Calculated properties

monoclinic Ta$_{2}$Te$_{2}$Se [P2$_{1}$/m, #11] by anisotropic Eliashberg theory in PBEsol, with spin-orbit coupling -> superconducting transition temperature from anisotropic Eliashberg theory including spin-orbit coupling 1.0 K
rhombohedral Pt$_{3}$Te$_{8}$ (platinum telluride) [R$\bar{3}$, #148] by anisotropic Eliashberg theory in PBEsol, with spin-orbit coupling -> superconducting transition temperature from anisotropic Eliashberg theory including spin-orbit coupling 2.7 K